DFT (r2SCAN) predicts that Li substituting for Ti in L12 TiCo3 (Pm-3m) (1 in 8) (remark: doubtful) has a density of states N(E) averaged over approximately EF ± 0.4 eV of 0.701 states/eV per atom, a spin polarisation in the vicinity of the Fermi level of -86.96 %, a net spin magnetization integrated over the cell of 25.04 μB and a maximum local spin moment of 1.476 μB.
DFT-LDA predicts that a neutral Ga vacancy (site 1 of 4) in La₂NiGa₁₀ (I4/mmm) (26-site supercell) has a density of states N(E) averaged over approximately EF ± 0.4 eV of 0.323 states/eV per atom.